DFT results

According to LAK on r2SCAN geometries, a Ga atom (with a share of the trapped electrons; neighbours O at 1.86, 1.89 and 1.92 Å; nearest metal Zn at 2.69 Å; 1.62 Å from the defect) at an O vacancy (charge 0; the missing O was bonded to 1 Ga and 3 Zn; nearest metals Ga at 1.6 Å, Zn at 1.8 Å, Zn at 1.8 Å, Zn at 3.1 Å and Ga at 3.4 Å) in a-InGaZnO₄ (cooling rate 3 K/ps) (remark: such values missed their lab check; a learned potential made the glass; the sign means little, as η is near 1) has a C_Q (e²qQ/h) of ⁷¹Ga of -16.3 MHz and a η (EFG) of 0.85.